Formula  Space group  System  Theory  Remark  Result
TeS2  C2, no. 5  nanosheet, 4L  rev-vdW-DF2  -  direction-averaged hole mass mh (harmonic mean) 0.351 m_0
Au3Ag5In4  P3m1, no. 156  neutral In antisite on the Ag site (In_Ag) (next to 12 Ag), 48-atom cell, μi = μi(pure element)  HSE  doubtful: it includes the strain energy of another functional's geometry  formation energy E_f -0.39 eV
IrAl3  P4_2/mnm, no. 136  Fe-on-Ir substitution (Fe_Ir), 1 out of 8  GGA-PBEsol  -  substitution energy 0.73 eV
LaYNi4Ga2  P-6m2  Co substituting for Ni (next to 3 Ga, 1 La, 3 Ni and 3 Y), 1 in 16  r2SCAN+rVV10  -  D(E) averaged from about 0.4 eV below to about 0.4 eV above EF 0.622 states/eV per atom
ordered W0.75Mo0.25S1.5Se0.5  Imm2, no. 44  -  rVV10  -  calculated max. energy gap near EF 0.737 eV; calculated energy of the lowest unoccupied state relative to the highest occupied state 0.737 eV
SiP2O7  P2_1/c, no. 14  neutral O vacancy (V_O) (site 2 of 4), 40-atom cell, μi = μi(pure element)  PBEsol+D3(BJ)  doubtful: it includes the strain energy of another functional's geometry  formation energy E_f 4.50 eV
Ba3Ga3Si2TaO14  P321, no. 150  Ge-on-Ga substitution (Ge_Ga), 1 out of 6  HISS  -  calculated max. energy gap near EF 3.721 eV; calculated energy of the lowest unoccupied state relative to the highest occupied state 2.065 eV; net spin magnetic moment per cell 1 Bohr magnetons; largest local spin magnetic moment μ_spin 0.191 Bohr magnetons
ordered Cd0.75Zn0.25Te  Pm, no. 6  neutral Cd vacancy (V_Cd) (site 1 of 3), supercell of 32 atoms  CAM-B3LYP  doubtful: differences from other cells or methods may come from unequal k-meshes, smearings or other settings  calculated max. energy gap near EF 2.135 eV; calculated energy of the lowest unoccupied state relative to the highest occupied state 2.135 eV; net spin magnetic moment per cell 2 Bohr magnetons; largest local spin magnetic moment μ_spin 0.322 Bohr magnetons